| crystal | case | method | remark | result |
|---|---|---|---|---|
| step from cyclo[CCH(O)CH2CH2CCHCH2CH2]* and O* (initial state) to cyclo[CCH(O)CH2CH2CCHCH2CH]* and OH* (final state) on the Rh(111) facet | - | harmonic transition-state theory on RPBE//rev-vdW-DF2 | only an estimate, as no saddle converged | log10 of the forward reaction rate per site in s⁻¹ at unit coverages and 200 °C 2.5; log10 of the forward reaction rate per site in s⁻¹ at unit coverages and 300 °C 4.4; log10 of the forward reaction rate per site in s⁻¹ at unit coverages and 400 °C 5.7; log10 of the reverse rate coefficient in s⁻¹ per surface site at 300 °C, for unit coverages of the reacting species 3.5 |
| the reaction CNC(CH3)(O)NC* → CNC(CH3)NC* + O* on Ni(111) | - | harmonic transition-state theory on r2SCAN+rVV10//rev-vdW-DF2 | the same calculation in rev-vdW-DF2 missed its lab check on barriers | log10(k_f/s⁻¹) at 200 °C 11.2; log10(k_f/s⁻¹) at 300 °C 11.4; log10(k_f/s⁻¹) at 400 °C 11.6; log10 of the reverse rate coefficient in s⁻¹ per surface site at 300 °C, for unit coverages of the reacting species -0.2 |
| the reaction Hf(N(CH3)2)2* + H* → Hf(N(CH3)2)* + HN(CH3)2* on Si-terminated HfSi(210) (axes b < c < a) | - | harmonic transition-state theory on RPBE//rev-vdW-DF2 | a lower minimum lies just before the saddle; no saddle was found on the path | log10 of the forward reaction rate per site in s⁻¹ at unit coverages and 200 °C -0.1; log10 of the forward reaction rate per site in s⁻¹ at unit coverages and 300 °C 2.3; log10 of the forward reaction rate per site in s⁻¹ at unit coverages and 400 °C 4.0 |
| reaction Al(N(CH3)2)2(CH3)* → Al(N(CH3)2)2* + CH3* on Al-terminated γ-TiAl(110) | - | harmonic transition-state theory on optB88-vdW//rev-vdW-DF2 | the same calculation in rev-vdW-DF2 missed its lab check on barriers; the saddle has no imaginary mode on a rigid slab | log10(k_f/s⁻¹) at 200 °C 4.9; log10(k_f/s⁻¹) at 300 °C 6.4; log10(k_f/s⁻¹) at 400 °C 7.4; log10 of the reverse rate coefficient in s⁻¹ per surface site at 300 °C, for unit coverages of the reacting species 7.7; log10 of the reactive sticking probability at 300 °C 0.0 |
| CH3NC* ⟶ CH2NC* + H* at the Ni-terminated (100) facet of δ-phase Ni2Si (lattice constants b < a < c) | - | harmonic transition-state theory on r2SCAN+rVV10//rev-vdW-DF2 | the same calculation in rev-vdW-DF2 missed its lab check on barriers | log10(k_f/s⁻¹) at 200 °C 3.1; log10(k_f/s⁻¹) at 300 °C 4.7; log10(k_f/s⁻¹) at 400 °C 5.9; log10 of the reverse rate coefficient in s⁻¹ per surface site at 300 °C, for unit coverages of the reacting species 9.2 |
| Ru(CO)2* → Ru(CO)* + CO* on Ru(0001) precovered with 3.9 N atoms/nm² | 1.02 nm² cell | harmonic transition-state theory on r2SCAN+rVV10//rev-vdW-DF2 | the same calculation in rev-vdW-DF2 missed its lab check on clean surfaces' barriers; the barrier may be too high, as the path starts above the reactants' lowest state; the search may have missed a lower arrangement of the layer | log10(k_f/s⁻¹) at 200 °C 5.8; log10(k_f/s⁻¹) at 300 °C 7.0; log10(k_f/s⁻¹) at 400 °C 7.8; log10 of the reverse rate coefficient in s⁻¹ per surface site at 300 °C, for unit coverages of the reacting species 8.7 |
| dissociation of adsorbed MoF5 into MoF4* and F* on Si-terminated t-MoSi2(112) (tetragonal) | - | harmonic transition-state theory on optB88-vdW//rev-vdW-DF2 | the same calculation in rev-vdW-DF2 missed its lab check on barriers; further bonds break past the saddle | log10(k_f/s⁻¹) at 200 °C 10.9; log10(k_f/s⁻¹) at 300 °C 11.2; log10(k_f/s⁻¹) at 400 °C 11.4; log10 of the reverse rate coefficient in s⁻¹ per surface site at 300 °C, for unit coverages of the reacting species 2.5; log10 of the reactive sticking probability at 300 °C 0.0 |
| reaction AlH3(N(CH3)3)* → AlH2(N(CH3)3)* + H* on Al/Sc-terminated Al3Sc(111) precovered with 6.9 Cl per nm² | 1.16 nm² cell | harmonic transition-state theory on optB88-vdW//rev-vdW-DF2 | the same calculation in rev-vdW-DF2 missed its lab check on clean surfaces' barriers; an adsorbed state may be short-lived; it may split as it lands; may be too fast, as any rise to the separated fragments isn't counted | log10(k_f/s⁻¹) at 200 °C 10.2; log10(k_f/s⁻¹) at 300 °C 10.7; log10(k_f/s⁻¹) at 400 °C 11.1 |
| the reaction CH2NH2* → CH2NH* + H* on Al/Ni-terminated NiAl(110) | - | harmonic transition-state theory on rev-vdW-DF2 | this method missed its lab check on barriers | log10(k_f/s⁻¹) at 200 °C 4.3; log10(k_f/s⁻¹) at 300 °C 5.9; log10(k_f/s⁻¹) at 400 °C 7.0; log10 of the reverse rate coefficient in s⁻¹ per surface site at 300 °C, for unit coverages of the reacting species 5.3 |
| elementary step AlH(CH3)2F* → Al(CH3)2F* + H* on the Al termination of RuAl(100) at 13.0 nm⁻² F precoverage | 1.07 nm² cell | harmonic transition-state theory on RPBE//rev-vdW-DF2 | the surface itself rearranges; the layer rearranges into a higher form than its reference, and a lower one may exist; no saddle, and the path may rise further | log10(k_f/s⁻¹) at 200 °C 1.4; log10(k_f/s⁻¹) at 300 °C 3.2; log10(k_f/s⁻¹) at 400 °C 4.4 |
| carbon-depositing step CC(O)O* → CO2* + C* on the (110) face of molybdenum | - | harmonic transition-state theory on rev-vdW-DF2 | this method missed its lab check on barriers | log10(k_f/s⁻¹) at 200 °C 3.6; log10(k_f/s⁻¹) at 300 °C 5.4; log10(k_f/s⁻¹) at 400 °C 6.7; log10 of the reverse rate coefficient in s⁻¹ per surface site at 300 °C, for unit coverages of the reacting species 0.4 |
| Ir(CH2CHCHCH2)* → Ir(CH2CHCCH2)* + H* on Ir(111) | - | harmonic transition-state theory on r2SCAN+rVV10//rev-vdW-DF2 | the same calculation in rev-vdW-DF2 missed its lab check on barriers | log10(k_f/s⁻¹) at 200 °C 5.0; log10(k_f/s⁻¹) at 300 °C 6.2; log10(k_f/s⁻¹) at 400 °C 7.0; log10 of the reverse rate coefficient in s⁻¹ per surface site at 300 °C, for unit coverages of the reacting species 6.4 |
| elementary step CH2N(CH2)NH2* + * → CH2NCH2* + NH2* on Cu(111) | - | harmonic transition-state theory on rev-vdW-DF2 | this method missed its lab check on barriers | log10(k_f/s⁻¹) at 200 °C 6.8; log10(k_f/s⁻¹) at 300 °C 8.2; log10(k_f/s⁻¹) at 400 °C 9.1; log10 of the reverse rate coefficient in s⁻¹ per surface site at 300 °C, for unit coverages of the reacting species -0.3 |
| loss of one H atom from adsorbed CH3NCH2 to the surface, forming CH3NCH* and H*, on Si-terminated TaSi2(10-12) | - | harmonic transition-state theory on optB88-vdW//rev-vdW-DF2 | the same calculation in rev-vdW-DF2 missed its lab check on barriers | log10(k_f/s⁻¹) at 200 °C 5.1; log10(k_f/s⁻¹) at 300 °C 6.5; log10(k_f/s⁻¹) at 400 °C 7.5; log10 of the reverse rate coefficient in s⁻¹ per surface site at 300 °C, for unit coverages of the reacting species 6.4; log10 of the reactive sticking probability at 300 °C 0.0 |
| the reaction TiH(NH2)Cl* → TiH(NH2)* + Cl* on N/Ti-terminated TiN(100) | - | harmonic transition-state theory on RPBE//rev-vdW-DF2 | - | log10(k_f/s⁻¹) at 200 °C -0.8; log10(k_f/s⁻¹) at 300 °C 1.6; log10(k_f/s⁻¹) at 400 °C 3.2; log10 of the reverse rate coefficient in s⁻¹ per surface site at 300 °C, for unit coverages of the reacting species 9.9 |
| reaction Al(CH3CH(CH2)CH3)(iPr-amd)* → Al(CH3CH(CH2)CH3)* + iPr-amd* on Al-terminated θ-CuAl2(001) | iPr-amd: N,N'-diisopropylacetamidinate | harmonic transition-state theory on optB88-vdW//rev-vdW-DF2 | the same calculation in rev-vdW-DF2 missed its lab check on barriers; the saddle has no imaginary mode on a rigid slab; DFT didn't follow the whole path | log10(k_f/s⁻¹) at 200 °C 1.3; log10(k_f/s⁻¹) at 300 °C 3.4; log10(k_f/s⁻¹) at 400 °C 4.9; log10 of the reverse rate coefficient in s⁻¹ per surface site at 300 °C, for unit coverages of the reacting species 4.2 |